Simulation summary

According to r2SCAN, tetragonal CePt₂GaSi (P4/nmm) has a mean Bader charge on cerium atoms of 1.65 e, a mean Bader charge on platinum atoms of -1.49 e, a mean Bader charge on gallium atoms of 0.37 e and a mean Bader charge on silicon atoms of 0.96 e.
At the r2SCAN level, tetragonal La₂Ir₄AuGe₃ (P4̄m2) shows a worst-axis ρ0λ of 54.6 ×10⁻¹⁶ Ω m².
At the r2SCAN level, tetragonal Tl₃Cu₂MgF₉ (P4/mmm) shows a magnetic moment on the copper atom of 0.77 μB.
According to r2SCAN, cubic V₂WRu (Fm3̄m) has a bulk modulus B0 of 269 GPa.
At the r2SCAN level, Pt3Zn2Al (Cmmm) shows a DOS at the Fermi level (SOC included) of 0.20 per eV per atom and an E_coh with spin-orbit coupling of 4.43 eV atom⁻¹.
According to r2SCAN, orthorhombic ZrTaAl₂ (Pnma) has a shear elastic modulus of 73.4 GPa, a Young modulus of 185 GPa, a Poisson's ratio of 0.26, a crystal density of 7.41 g/cm³, a bulk modulus under hydrostatic loading of 128 GPa and a Ranganathan–Ostoja-Starzewski anisotropy index of 0.83.
At the r²SCAN+U level, rhombohedral CoHfF₆ (R3̄m) shows a crystal density of 4.46 g/cm³.
At the r2SCAN level, hexagonal Pt₂Zn₃In₂ (P6₃/mmc) shows a ħω_p of 6.26 eV, an rms Fermi velocity ⟨v_F²⟩^(1/2) of 8.71 ×10⁵ m/s, a product of electrical resistivity ρ and carrier mean free path λ of 11.7 ×10⁻¹⁶ Ω m², a plasma frequency along the direction where it is lowest of 5.73 eV, a max. plasma freq. of 6.51 eV and a ρλ along the most favorable axis of 11.0 ×10⁻¹⁶ Ω m².
According to r2SCAN, tetragonal Y₂AsSe (I4₁/amd) has a V/N of 24 Å³/atom.
According to r2SCAN, orthorhombic barium borate (BaB₂O₄) (Imma) has a magnitude of the B quadrupole coupling constant of 0.376 MHz and a position of the highest-frequency peak in the boron NQR spectrum of 0.188 MHz.
According to r²SCAN+U, Tutton salt Rb₂Mn(SeO₄)₂·6H₂O has an E_above_hull of 0.0 meV atom⁻¹ and a crystal density of 2.79 g/cm³. Measurements on it find a density of 2.763 g/cm³.
According to r2SCAN, tetragonal La₂NiAl₇ (I4₁md) has a real part of the dielectric function at 633 nm of -2.7 and an ε″(633 nm) of 25.
At the r2SCAN level, tetragonal SrPdSn₃ (I4mm) shows a ħω_p of 4.51 eV, an rms Fermi velocity ⟨v_F²⟩^(1/2) of 7.65 ×10⁵ m/s, a product of electrical resistivity ρ and carrier mean free path λ of 20.0 ×10⁻¹⁶ Ω m², a plasma frequency along the direction where it is lowest of 3.86 eV, a max. plasma freq. of 4.80 eV and a ρλ along the most favorable axis of 18.3 ×10⁻¹⁶ Ω m².
According to r2SCAN, tetragonal Ti₄WGa₃ (I4/mmm) (remark: metallic, and in good metals electrons carry most of the heat) has a Pugh's ratio B/G of 2.82, a longitudinal wave velocity of 5.27 km/s, a vt of 2.58 km/s, an average speed of sound of 2.90 km/s, a TD of 346 K and a κ_min of 0.93 W/mK.
According to r²SCAN+rVV10 shifted to the HSE06 gap, Tl5Te2Br (I4/mcm) has a calculated E_onset − Eg of 0.94 eV, an optical absorption edge at 10 μm⁻¹ (direct transitions only) of 1.77 eV, a direct optical absorption coefficient α at λ = 589 nm of 19 per μm and a theoretical maximum power conversion efficiency of a 0.5 μm thick solar cell from direct absorption of 3.1 %.
At the r2SCAN level, Ni3Pt2 (Fdd2) shows a magnetic moment on the platinum atom of 0.37 μB.
At the r2SCAN level, orthorhombic Y₂Co₂Ga (Cmmm) shows a Vzz(Y) of -3.07 ×10²¹ V/m², an EFG asymmetry parameter η at the Y site of 0.89, a Vzz(Co) of -3.80 ×10²¹ V/m², an EFG asymmetry parameter η at the Co site of 0.79, a magnitude of the Co quadrupole coupling constant of 38.6 MHz and a position of the highest-frequency peak in the cobalt NQR spectrum of 7.71 MHz.
According to HSE06, triclinic Ag₄MnCl₇ (P1) has a magnitude of the largest Mn magnetic moment within atomic spheres of 4.47 μB.
According to r2SCAN, TaCoB4 (P6/mmm) has a real part of the dielectric function at 633 nm of 2.8 and an ε″(633 nm) of 22.
According to r²SCAN+rVV10, trigonal FeNb₂S₄ (P3̄m1) has a shear elastic modulus of 45.8 GPa, a Young modulus of 114 GPa, a Poisson's ratio of 0.24, a crystal density of 5.21 g/cm³, a bulk modulus under hydrostatic loading of 66.4 GPa and a Ranganathan–Ostoja-Starzewski anisotropy index of 1.7.
At the r2SCAN level, tetragonal YPd₅Ag₂ (I4/mmm) shows a worst-axis ρ0λ of 21.6 ×10⁻¹⁶ Ω m².
At the r2SCAN level, monoclinic Ca₅Zn₄ (P2₁/c) shows a n(Zn 3d) per atom summed over filled states of 10 and a normalized first moment of the occupied Zn 3d projected density of states about EF of -7.32 eV.
According to r2SCAN, rhombohedral CsPb₂NpO₆ (R3) has a V/N of 20 Å³/atom.
According to r²SCAN+rVV10, monoclinic La₄CTe₂S (P2/m) has an ε″ (interband, 0.5 eV) of 21, an ε″ (interband, 0.75 eV) of 14, an ε″ (interband, 1 eV) of 11, an ε″ (interband, 1.25 eV) of 8.6, an ε″ (interband, 1.5 eV) of 7.0 and an ε″ (interband, 2 eV) of 3.7.
According to r2SCAN, monoclinic K₂AgP₄O₁₂ (Cc) has an E_above_hull of 0.0 meV atom⁻¹, a cohesive energy of 4.91 eV atom⁻¹ and a crystal density of 3.04 g/cm³.
According to r²SCAN+U, tetragonal Li₂YUF₈ (I4̄) has a n(Y 4d) per atom summed over filled states of 0.9, an Y 4d-band center vs. VBM (occupied states) of -7.75 eV, a n(U 6d) per atom summed over filled states of 0.9, a U 6d-band center vs. VBM (occupied states) of -7.71 eV, a n(U 5f) per atom summed over filled states of 3.2 and a U 5f-band center vs. VBM (occupied states) of -0.08 eV.
According to r²SCAN+U shifted to the HSE06 gap, Li4AgCrCl8 (Cmmm) has a refractive index along the a axis at 589 nm of 1.84, a RI at 589 nm (along b) of 1.85 and a refractive index for 589 nm light polarised parallel to the c-axis of 1.87.
According to r2SCAN, orthorhombic CaLaIrCu (Amm2) has a n(La 5d) per atom summed over filled states of 2.4, a normalized first moment of the occupied La 5d projected density of states about EF of -2.45 eV, a n(La 4f) per atom summed over filled states of 0.2, a normalized first moment of the occupied La 4f projected density of states about EF of -2.09 eV, a n(Ir 5d) per atom summed over filled states of 8.3 and a normalized first moment of the occupied Ir 5d projected density of states about EF of -2.39 eV.
According to r²SCAN+rVV10, monoclinic K₂NaInCl₆ (P2₁/c) has a V/N of 26 Å³/atom.
At the r²SCAN+rVV10 level, triclinic C₁₉H₁₇NS (P1̄) shows a formation energy per atom of 0.0 eV atom⁻¹.
At the r²SCAN+rVV10 level, Ba2BeNpSe5 (Cmc21) shows a mean atoms-in-molecules (AIM) basin volume for Ba of 26.6 Å^3, a mean atoms-in-molecules (AIM) basin volume for Be of 2.8 Å^3, a mean atoms-in-molecules (AIM) basin volume for Np of 20.3 Å^3 and a mean atoms-in-molecules (AIM) basin volume for Se of 35.8 Å^3.
At the r²SCAN+U+rVV10 level, monoclinic Rb₂AgVBr₆ (C2/m) shows a Vzz(Rb) of 1.47 ×10²¹ V/m², an EFG asymmetry parameter η at the Rb site of 0.09, a magnitude of the Rb quadrupole coupling constant of 4.74 MHz, a position of the highest-frequency peak in the rubidium NQR spectrum of 2.37 MHz, a Vzz(Ag) of -3.11 ×10²¹ V/m² and an EFG asymmetry parameter η at the Ag site of 0.20.